Simulation summary

According to r²SCAN, the (10-10) surface of Hf (space group P63/mmc) (ending in half a plane of Hf over Hf) has an E_vac − EF of 3.75 eV. In experiments on Hf (cubic, Im-3m), the work function is 3.53 eV (high-temperature phase, wire heated in vacuum, thermionic emission).
According to r²SCAN, the (001) surface of Mg5Al7O16 (space group P2/m) (ending in Mg over 2 O and MgAl) has an E_vac − EF of 5.44 eV.
At the r²SCAN level, a (001)-oriented Ni3B surface (space group Pnma, orthorhombic) (outermost layer B, subsurface Ni) shows an E_vac − EF of 5.06 eV.
At the r²SCAN level, the (20-1) surface of Sc2WMn3 (space group C2/m) (ending in Sc over W) shows an E_vac − EF of 3.48 eV.
According to r²SCAN, a (100)-oriented AlNi2La2 surface (space group C2/c, monoclinic) (outermost layer La, subsurface Ni) has an E_vac − EF of 2.33 eV.
According to r²SCAN, a (001)-oriented Sc6GeS4 surface (space group Cmcm, orthorhombic) (outermost layer a half-occupied layer of S, subsurface Sc and S) has an E_vac − EF of 3.39 eV.
According to r²SCAN, the (001) surface of YAuAl3 (space group I4mm) (ending in Au over 2 Al) has an E_vac − EF of 4.40 eV.
According to r²SCAN, a (110)-oriented V3S4 surface (space group C2/m, monoclinic) (outermost layer S, subsurface V, S, V, S and V) has an E_vac − EF of 5.11 eV.